Computed values

compound; space group; theory; N(EF) [per eV per atom]
MgPd4Sb; C2/m, #12; r²SCAN; 0.43
Y5Rh2Te2; Cmce; r2SCAN+rVV10; 0.47
Mg4Au5Ge; P4/mmm; r²SCAN; 0.26
Na3Cd3OsO8; R-3m, #166; r²SCAN; 0.32
CaIn3; I4/mmm, #139; r²SCAN; 0.49
CaPtAl9; P63/mmc, #194; r²SCAN; 0.29
HoPt2Si; Pnma; r²SCAN; 0.36
YFe4Ge2; P42/mnm; r²SCAN; 0.50
ScMgRu; Cmcm, #63; r²SCAN; 0.45
CoNi2Pt; Pmm2; r²SCAN; 1.04
NiFeIrO6; P-31c, #163; r2SCAN+U; 0.36
Bi5Cu4S10; C2/m; r²SCAN; 0.38
DyZn3; Pnma, #62; r²SCAN; 0.42
TaMo2Si6; C222; r²SCAN; 0.25
Ca2LaMg2; Cmcm, #63; r²SCAN; 0.78
PtAgBi6; R-3; r2SCAN+rVV10; 0.43